First-principles data

Formula; Symmetry; Case; Method; Remark; Result
SiHCl3* ⟶ SiHCl2* + Cl* on a 15.8 nm⁻² Si-precovered, Si-terminated PtSi(011) surface (b < a < c); -; supercell area of 1.58 nm²; rev-vdW-DF2; "the search may have missed a lower arrangement of the layer; the saddle is mainly another motion than the bond's breaking"; "Si-Cl separation at the saddle point for the dissociating bond 2.16 Å; magnitude of the TS imaginary frequency with the slab atoms held fixed 40 cm⁻¹; net QTAIM charge on the adsorbate in the transition state -0.39 e; ZPE correction to Ea,fwd -0.02 eV"
antiferrodistortive strontium titanate; -; point defect Mo_Ti, μ_tot(q = +1) = 1 μB, μ_tot(q = 0) = 2 μB; DFT (r2SCAN); "the carrier changes its orbital on the way; depends on the cell's size; may include a distortion of the host itself; such barriers missed their lab check, and real ones can be far lower"; Eb,n (classical, CC diagram, q = +1 before capture) 0.07 eV
Ga at the (10-12)[1-210] symmetric tilt grain boundary in hcp Ru; -; one solute atom per 0.69 nm²; DFT (PBEsol); only its sign in r2SCAN was checked against measurements; change in Griffith work of interfacial separation per solute atom (Rice-Wang, negative if embrittling), solute kept at the site where cleavage finds it -0.59 eV
cubic germanium; Fd-3m, No. 227; interstitial Na at the perfect screw dislocation, Burgers vector 1/2⟨110⟩, line along ⟨110⟩, core structure: glide set, reconstructed with a double period, one defect per 16.1 Å of line; HSE06 on r²SCAN geometries; "not checked against measurements; an electronic state is unsure"; "most stable charge state at the dislocation core with the Fermi level 48% of the way up the gap 1 e; ground-state charge of the defect in bulk material away from the dislocation, Fermi level 48% of the gap above the valence band edge 1 e"
amorphous In-Ga-Zn oxide (In:Ga:Zn = 2:3:1); -; "O atom (bonded to 1 In and 2 Ga; 3.09 Å from the defect) at an O vacancy holding one H (charge +1; as H on metal; the missing O was bonded to 3 In; nearest metals In at 2.0 Å, In at 2.1 Å, In at 2.4 Å, Ga at 3.1 Å and Zn at 3.3 Å)"; DFT (r2SCAN); "not checked against measurements; a learned potential made the glass; without the cell's charged background, about 0.2 eV higher per unit of positive charge; with the core hole its sign may differ"; "initial-state ΔBE(O 1s) vs. the O mean in the defect-free film -0.12 eV; ΔEB(O 1s, initial state) with respect to the same site in the defect-free cell 0.02 eV"
amorphous In-Ga-Zn-O (In:Ga:Zn = 3:2:1); -; "Ga atom (neighbours O at 1.83, 1.88 and 1.89 Å; H at 1.64 Å; nearest metal In at 3.08 Å; 1.64 Å from the defect) at an O vacancy holding two H (charge +2; as one H on metal and a hydroxyl; the missing O was bonded to 2 In and 2 Ga; nearest metals Ga at 1.7 Å, In at 2.3 Å, In at 2.4 Å, Ga at 2.6 Å and In at 3.5 Å)"; LAK ΔSCF on r²SCAN geometries; "not checked against measurements; a learned potential made the glass; without the cell's charged background, about 0.2 eV higher per unit of positive charge"; Ga 2p BE shift vs. mean Ga BE of the defect-free film 0.30 eV
the reaction Ni(CH2CHCH2)(Cp)* → Ni(cyclo[CCHCHCHCH])(CH2CHCH2)* + H* on Al/Ni-terminated NiAl(110) precovered with 12.8 Al per nm²; -; 0.94 nm² cell; rev-vdW-DF2; "the surface itself rearranges; a lower path, on which other bonds change too, may exist"; "C-H separation at the saddle point for the dissociating bond 1.37 Å; magnitude of the TS imaginary frequency with the slab atoms held fixed 932 cm⁻¹; ZPE correction to Ea,fwd -0.17 eV"
ordered Hf0.5Zr0.5O2; Pc, No. 7; nearest-neighbor C_O–Ti_Hf pair, polar orthorhombic phase, Hf and Zr in alternate (001) planes, charge +2, on the O site with 2 Hf at 2.04 to 2.13 Å and 1 Zr at 2.17 Å, atom: Ti with 6 O at 1.95 to 2.21 Å and 1 C at 1.98 Å, part of the defect; r²SCAN ΔSCF; such values missed their lab check, which had only other elements; "Ti 2p core-level shift with respect to Ti_Hf in the 0 charge state -1.30 eV; initial-state term of ΔEB(Ti 2p) (reference: Ti on the Hf site, defect charge 0) -1.36 eV; core-hole screening contribution to the Ti 2p binding-energy shift with respect to substitutional Ti_Hf with charge 0 0.06 eV"
orthorhombic dinickel silicide; Pnma, No. 62; freestanding [100]-oriented nanowire, 0.47 nm in diameter,, 8-atom Ni5Si3 repeat unit, axial transport at 300 K; PBEsol on rescaled r²SCAN geometries; "not checked against measurements; functionals differ widely on its moments"; "ballistic Landauer conductance at μ − EF = -0.2 eV 2.27 G₀; ballistic Landauer conductance at μ − EF = -0.1 eV 1.86 G₀; ballistic Landauer conductance at μ − EF = +0.1 eV 1.54 G₀; ballistic Landauer conductance at μ − EF = +0.2 eV 2.21 G₀"
hydroxylated m-ZrO2(-111) slab with 4.5 bridge-bonded OH per nm² of surface; -; "C atom (bonded to H, N and 2 C; C-N 1.47 Å, C-C 1.54 Å) of intact adsorbed SiH3(NiPr2), coverage 0.75 × 10¹⁴ cm⁻²"; r²SCAN ΔSCF on r²SCAN+rVV10 geometries; "its lab check passed, but had no case like this; a bond of the surface opens"; C 1s BE (vs. E_vac of the adsorbate-free surface, one-point calibration to experiment) 290.03 eV
amorphous In-Ga-Zn oxide (In:Ga:Zn = 1:3:6); -; "Ga atom (bonded to 4 O and 1 H; to 4 O without the defect; 1.89 Å from the defect) at interstitial H (charge -1; as H on metal; nearest metals Zn at 1.7 Å, Ga at 1.9 Å, Ga at 2.8 Å, In at 2.8 Å and Zn at 2.9 Å)"; DFT (r2SCAN); "such values missed their lab check; a learned potential made the glass; usually not the lowest form at this charge"; "C_Q (e²qQ/h) of ⁷¹Ga 17.5 MHz; η (EFG) 0.47"
wurtzite aluminum nitride; P6_3mc, No. 186; nearest-neighbor Ca_Al–V_N pair, charge -2, atom: Al with 3 N at 1.92 to 1.98 Å, 1.9 Å from the defect; r²SCAN ΔSCF; such values missed their lab check, which had only other elements; "Al 2p core-electron binding energy shift (ΔCEBE) relative to the pristine lattice -1.72 eV; initial-state component of the aluminum 2p XPS chemical shift, referenced to the defect-free host -1.12 eV; final-state relaxation contribution to the Al 2p BE shift from the perfect-lattice value -0.60 eV"
Si(110), with one H on each top Si atom; -; etch step (*Si)(*SiH)2Si• + F2(g) → (*Si)(*SiH)2SiF + F(g) (the dangling bond taking F from F2), 1.25 nm² cell; r²SCAN+rVV10; "not checked against measurements; other bonds change too"; "reaction energy from separated reactants to separated products -4.15 eV; reaction energy from separated reactants to adsorbed products -7.83 eV; desorption energy of the gas-phase product 3.67 eV"
CuAu-type In0.5Ga0.5As; -; point defect Pt_Ga, ordered alloy, lowest-energy configuration for each charge state; DD-r²SCAN; not checked against measurements; "P_min (q = 0), lowest principal value of the elastic dipole tensor Pij (P > 0 for expansion) -6.2 eV; middle principal value of the elastic dipole tensor Pij at q = 0 (positive = expands the crystal) -2.0 eV; maximum eigenvalue of the elastic dipole tensor Pij for q = 0 (positive = expansive) 4.6 eV"
amorphous In-Zn oxide (In:Zn = 1:2); -; "In atom (bonded to 5 O; 2.93 Å from the defect) at interstitial H (charge +1; as a hydroxyl; nearest metals Zn at 2.4 Å, Zn at 2.5 Å, Zn at 2.5 Å, In at 2.6 Å and Zn at 2.6 Å)"; LAK on r²SCAN geometries; "such values missed their lab check, which had only other elements; a learned potential made the glass"; C_Q(¹¹⁵In) 241 MHz
single-layer SnS-type SnSiS2 with upper Si/S and lower Sn/S atoms; -; displacement switched to the zigzag direction, polar lattice kept; DFT (r2SCAN); "not checked against measurements; the gap closes away from the polar form, so it's sensitive to the k-mesh"; E − E_polar 995.50 meV per 4-atom cell